DFT results

Sc6Bi2SbTe3 (space group C2/m) by r2SCAN+SOC => V/N 26.0 Å3/atom
Cs2NbBr4I2 (space group I4/mmm) by PBEsol => V/N 36.1 Å3/atom